With DFT-PBE, we obtain for a two-dimensional (2D) nanosheet of HfSnSiGeTe₈ an average nearest-neighbour interatomic distance of 2.745 Å, a thickness t measured between outermost atomic centres of 6.502 Å, an a of 4.069 Å, a lattice parameter b of 11.65 Å and an average of the 8 shortest interatomic distances from the Sn site of 3.238 Å.
Calculations on Na₂ZnGe in Cmcm (+1.2% [010]/[100] shear strain) with DFT-PBE yield an average nearest-neighbour interatomic distance of 2.799 Å, a min. Zn–1NN distance of 2.451 Å and a maximum first-shell bond length around zinc of 2.759 Å.
Calculations on PbGeSeTe in P4/mmm (cell parameters taken from SnGeSeTe) with DFT-r2SCAN yield an average nearest-neighbour interatomic distance of 2.983 Å and an average of the 6 shortest interatomic distances from the Pb site of 3.017 Å.
Calculations on LiBaAs in P6̄m2 (+2.4% biaxial strain parallel to (0001), zero out-of-plane strain) with DFT-PBE yield an average nearest-neighbour interatomic distance of 2.975 Å, a min. Ba–1NN distance of 3.546 Å and a maximum first-shell bond length around barium of 3.546 Å.
Calculations on CsPd₂F₅ in Imma (+2.25% biaxial strain parallel to (001), zero out-of-plane strain) with DFT-PBE yield an average nearest-neighbour interatomic distance of 2.225 Å, a min. Cs–1NN distance of 3.214 Å and a maximum first-shell bond length around cesium of 3.340 Å.
Calculations on TiSiN2O in Cc (+2.4% biaxial strain in the (001) plane, other dimensions held) with DFT-PBEsol yield an average nearest-neighbour interatomic distance of 1.731 Å, a min. Si–1NN distance of 1.654 Å and a maximum first-shell bond length around silicon of 1.765 Å.
With DFT-PBE, we obtain for PbCdSeTe in R3m (cell parameters taken from PbHgSeTe) an average nearest-neighbour interatomic distance of 3.032 Å and an average of the 6 shortest interatomic distances from the Cd site of 3.017 Å.
With DFT-r2SCAN, we obtain for cadmium sulphide in P6₃mc (cell parameters taken from CdSe) an average nearest-neighbour interatomic distance of 2.655 Å and an average of the 4 shortest interatomic distances from the S site of 2.659 Å.
With PBE+D3(BJ), we obtain for AuGaO2 in P3m1 (on the lattice of AuAlO2) an average nearest-neighbour interatomic distance of 1.943 Å and an average of the 4 shortest interatomic distances from the Ga site of 1.878 Å.
With DFT-PBEsol, we obtain for a two-dimensional (2D) nanosheet of SrBi₂Se₄ an average nearest-neighbour interatomic distance of 2.938 Å, a thickness t measured between outermost atomic centres of 10.58 Å, an a of 4.192 Å and an average of the 6 shortest interatomic distances from the Sr site of 3.051 Å.
With DFT-r2SCAN, we obtain for Cu3NbSe3S in R3m (+2% biaxial strain in the (11-20) plane, other dimensions held) an average nearest-neighbour interatomic distance of 2.371 Å, a min. Cu–1NN distance of 2.333 Å and a maximum first-shell bond length around copper of 2.503 Å.
Calculations on Pb2HgSTe2 in P3m1 (on the lattice of Cd2HgSTe2) with DFT-PBEsol yield an average nearest-neighbour interatomic distance of 2.810 Å and an average of the 4 shortest interatomic distances from the Pb site of 2.941 Å.